| compound | symmetry | theory | result |
|---|---|---|---|
| C$_7$H$_{11}$N$_3$O$_4$ | No. 4 | r2SCAN+rVV10 | H–O nearest-neighbor distance 0.98 Å; C–H nearest-neighbor distance 1.09 Å; shortest N–N distance 1.14 Å; C–O nearest-neighbor distance 1.21 Å |
| KNi$_3$(CO$_3$)$_4$ | No. 155 | r2SCAN+U | C–O nearest-neighbor distance 1.26 Å; Ni–O nearest-neighbor distance 1.98 Å; K–O nearest-neighbor distance 2.54 Å |
| AgHgBr$_6$ | No. 2 | r2SCAN+rVV10 | Hg–Br nearest-neighbor distance 2.43 Å; shortest Br–Br distance 2.49 Å; Ag–Br nearest-neighbor distance 2.50 Å |
| PtZnAl4 | I41/amd | r²SCAN | Pt–Al nearest-neighbor distance 2.54 Å; Zn–Al nearest-neighbor distance 2.57 Å |
| Sr2AuSi3 | Fmmm | r²SCAN | shortest Si–Si distance 2.36 Å; Au–Si nearest-neighbor distance 2.46 Å; Sr–Si nearest-neighbor distance 3.31 Å; Sr–Au nearest-neighbor distance 3.36 Å |
| Ti$_3$NbB$_4$ | No. 6 | r²SCAN | shortest B–B distance 1.82 Å; Ti–B nearest-neighbor distance 2.35 Å; Nb–B nearest-neighbor distance 2.38 Å |
| CaV$_2$O$_5$ | No. 63 | r2SCAN+U | V–O nearest-neighbor distance 1.62 Å; Ca–O nearest-neighbor distance 2.24 Å |
| BaPd2Si2 | C2/c | r²SCAN | Pd–Si nearest-neighbor distance 2.37 Å; Ba–Si nearest-neighbor distance 3.37 Å |
| V$_2$Ni$_{13}$ | No. 2 | r²SCAN | V–Ni nearest-neighbor distance 2.42 Å; shortest Ni–Ni distance 2.44 Å |
| Mn$_{15}$Co$_4$Ga | No. 123 | r²SCAN | Mn–Co nearest-neighbor distance 2.56 Å; shortest Mn–Mn distance 2.57 Å; Mn–Ga nearest-neighbor distance 2.64 Å |
| Li$_2$BiPuO$_6$ | No. 148 | r2SCAN+U | Li–O nearest-neighbor distance 1.97 Å; Pu–O nearest-neighbor distance 2.01 Å; Bi–O nearest-neighbor distance 2.33 Å |
| hexagonal Zr4CuSnC2 | #187 | r²SCAN | Zr–C nearest-neighbor distance 2.30 Å; Zr–Cu nearest-neighbor distance 2.79 Å; Zr–Sn nearest-neighbor distance 3.10 Å |
| PuNiGa | No. 189 | r²SCAN | Ni–Ga nearest-neighbor distance 2.53 Å; Pu–Ni nearest-neighbor distance 2.82 Å |
| C16H32CuN14O6 | P-1 | r2SCAN+rVV10 | O–H nearest-neighbor distance 0.98 Å; N–H nearest-neighbor distance 1.02 Å; C–H nearest-neighbor distance 1.08 Å; C–O nearest-neighbor distance 1.23 Å; shortest N–N distance 1.31 Å; C–N nearest-neighbor distance 1.33 Å |
| CaLaPdAu | No. 38 | r²SCAN | Pd–Au nearest-neighbor distance 2.94 Å; La–Pd nearest-neighbor distance 3.07 Å; Ca–Au nearest-neighbor distance 3.08 Å |
| BaPd2In2 | I4/mmm | r²SCAN | Pd–In nearest-neighbor distance 2.69 Å; Ba–Pd nearest-neighbor distance 3.59 Å |